Computed values

r2SCAN, against HSE06's band edges run on monoclinic ZrO2 (P2_1/c, #14), antimony substituting for zirconium (SbZr) finished: defect's donor level, below the conduction-band bottom = 2.04 eV, defect's acceptor level, above the valence-band top = 3.17 eV
r2SCAN, against HSE06's band edges run on LuTaO4 (P2/c), O on Lu's site finished: defect's donor level, below the conduction-band bottom = 5.24 eV, defect's acceptor level, above the valence-band top = 1.52 eV, defect's deepest level, from the nearer band edge = 2.31 eV
r2SCAN, against HSE06's band edges run on LiNbO3-type TiZnO3, aluminum substituting for titanium (AlTi) finished: defect's donor level, below the conduction-band bottom = 3.95 eV, defect's acceptor level, above the valence-band top = 0.64 eV, defect's deepest level, from the nearer band edge = 0.64 eV
r2SCAN+rVV10, against HSE06's band edges run on 2H-InSe (P6_3/mmc, #194), interstitial fluorine atom (F_i) finished: defect's donor level, below the conduction-band bottom = 0.63 eV, defect's acceptor level, above the valence-band top = 0.57 eV, defect's deepest level, from the nearer band edge = 0.57 eV
r2SCAN, against HSE06's band edges run on Bi2(SeO3)3 (P21/c), In on Se's site finished: defect's donor level, below the conduction-band bottom = 3.52 eV, defect's acceptor level, above the valence-band top = 1.25 eV, defect's deepest level, from the nearer band edge = 1.70 eV
r2SCAN+rVV10, against HSE06's band edges run on AlCd2AgTe4 (I-42m, #121), interstitial magnesium atom (Mg_i) finished: defect's donor level, below the conduction-band bottom = 0.02 eV, defect's deepest level, from the nearer band edge = 0.07 eV
r2SCAN, against HSE06's band edges run on Ti4Sr3BaO12 (I4mm, #107), bismuth substituting for titanium (BiTi) finished: defect's donor level, below the conduction-band bottom = 1.08 eV, defect's acceptor level, above the valence-band top = 2.26 eV, defect's deepest level, from the nearer band edge = 1.08 eV, peak of the defect's emission = 1.28 eV, defect's classical barrier to capture = 0.52 eV
r2SCAN+rVV10, against HSE06's band edges run on 2H-WS2 (P6_3/mmc, #194), bromine substituting for sulfur (BrS) finished: defect's donor level, below the conduction-band bottom = 0.43 eV, defect's acceptor level, above the valence-band top = 1.51 eV, defect's deepest level, from the nearer band edge = 0.43 eV
r2SCAN, against HSE06's band edges run on AgBSe2 (I-42d, #122), chromium substituting for boron (CrB) finished: defect's donor level, below the conduction-band bottom = 2.18 eV, defect's acceptor level, above the valence-band top = 1.28 eV, defect's deepest level, from the nearer band edge = 1.28 eV
r2SCAN, against HSE06's band edges run on K4BaTa6Si4O26 (Amm2), Sb on Ta's site finished: defect's donor level, below the conduction-band bottom = 3.58 eV, defect's acceptor level, above the valence-band top = 4.20 eV, defect's deepest level, from the nearer band edge = 0.95 eV
r2SCAN, against HSE06's band edges run on MgZrO3 (R3c), interstitial C finished: defect's donor level, below the conduction-band bottom = 2.29 eV, defect's acceptor level, above the valence-band top = 4.17 eV, defect's deepest level, from the nearer band edge = 3.16 eV
r2SCAN, against HSE06's band edges run on ordered MgSe0.5S0.5 (P-4m2, #115), interstitial palladium atom (Pd_i) finished: defect's donor level, below the conduction-band bottom = 2.49 eV, defect's deepest level, from the nearer band edge = 1.34 eV
r2SCAN, against HSE06's band edges run on MgCa2O3 (P-3m1, #164), interstitial zinc atom (Zn_i) finished: defect's donor level, below the conduction-band bottom = 0.48 eV, defect's deepest level, from the nearer band edge = 1.49 eV
r2SCAN, against HSE06's band edges run on Zr2ON2 (C2/m, #12), antimony substituting for zirconium (SbZr) finished: defect's donor level, below the conduction-band bottom = 0.57 eV, defect's acceptor level, above the valence-band top = 2.32 eV, defect's deepest level, from the nearer band edge = 0.57 eV
r2SCAN+rVV10, against HSE06's band edges run on ZnTe (P6_422, #181), interstitial sodium atom (Na_i) finished: defect's donor level, below the conduction-band bottom = 0.01 eV, defect's acceptor level, above the valence-band top = 1.42 eV, defect's deepest level, from the nearer band edge = 0.01 eV
a hydrogen-like model (on r2SCAN's band mass) run on AlGaSbAs (R3m, #160), interstitial silver atom (Ag_i) (remark: a hydrogen-like estimate) finished: defect's donor level, below the conduction-band bottom = 0.01 eV, defect's deepest level, from the nearer band edge = 0.01 eV
r2SCAN, against HSE06's band edges run on Bi2O2S (Pnnm, #58), ruthenium substituting for bismuth (RuBi) finished: defect's donor level, below the conduction-band bottom = 0.48 eV, defect's deepest level, from the nearer band edge = 0.51 eV
r2SCAN, against HSE06's band edges run on ordered In0.5Al0.5P (P-4m2, #115), manganese substituting for indium (MnIn) finished: defect's donor level, below the conduction-band bottom = 2.08 eV, defect's acceptor level, above the valence-band top = 0.69 eV, defect's deepest level, from the nearer band edge = 0.69 eV
r2SCAN, against HSE06's band edges run on HfC2N4 (Pbcn, #60), nickel substituting for hafnium (NiHf) finished: defect's donor level, below the conduction-band bottom = 3.54 eV, defect's acceptor level, above the valence-band top = 0.89 eV, defect's deepest level, from the nearer band edge = 1.25 eV, peak of the defect's emission = 1.75 eV, defect's classical barrier to capture = 0.90 eV
r2SCAN, against HSE06's band edges run on X2-Y2SiO5 (C2/c), Sb on Si's site finished: defect's donor level, below the conduction-band bottom = 3.06 eV, defect's acceptor level, above the valence-band top = 3.45 eV, defect's deepest level, from the nearer band edge = 3.06 eV, peak of the defect's emission = 1.97 eV, defect's classical barrier to capture = 0.69 eV
r2SCAN, against HSE06's band edges run on Al2SnB2O6F2 (I4_1/amd, #141), interstitial hydrogen atom (H_i) finished: defect's donor level, below the conduction-band bottom = 2.59 eV, defect's deepest level, from the nearer band edge = 2.59 eV, defect's acceptor level, above the valence-band top = 2.74 eV, formation energy of interstitial H⁺ at the valence-band top = -0.66 eV
a hydrogen-like model (on r2SCAN's band mass) run on chalcopyrite CdGeAs2, interstitial hydrogen atom (H_i) (remark: a hydrogen-like estimate) finished: defect's donor level, below the conduction-band bottom = 0.00 eV, defect's deepest level, from the nearer band edge = 0.00 eV
r2SCAN+rVV10, against HSE06's band edges run on SrSI (C2/m, #12), arsenic substituting for sulfur (AsS) finished: defect's donor level, below the conduction-band bottom = 2.49 eV, defect's acceptor level, above the valence-band top = 1.88 eV, defect's deepest level, from the nearer band edge = 1.80 eV
r2SCAN, against HSE06's band edges run on Zn2Ti3O8 (P63mc), interstitial Co finished: defect's donor level, below the conduction-band bottom = 0.60 eV, defect's acceptor level, above the valence-band top = 3.97 eV, defect's deepest level, from the nearer band edge = 2.00 eV